DFT results

We ran harmonic transition-state theory on optB88-vdW//rev-vdW-DF2 on reaction of adsorbed Ru(acac)2 with adsorbed O to Ru(acac)* + CH3C(O)2CHC(CH3)O* on Ru(10-11) (acac: acetylacetonate) (remark: the same calculation in rev-vdW-DF2 missed its lab check on barriers; close to its periodic image, so may depend on the cell's size; the path may rise further; a much lower path may exist; only an estimate, as no saddle converged) and found that its common logarithm of the rate constant of the back reaction in s⁻¹ per site, at 300 °C and unit coverages is -3.9. When CH3OH* → CH3* + OH* on CO-precovered Rh(211) (9.4 CO/nm²) (in-plane cell area 1.07 nm²) is calculated with harmonic transition-state theory on rev-vdW-DF2 (remark: this method missed its lab check on clean surfaces' barriers; the layer rearranges into a higher form than its reference, and a lower one may exist), the common logarithm of the rate constant of the back reaction in s⁻¹ per site, at 300 °C and unit coverages is -1.3.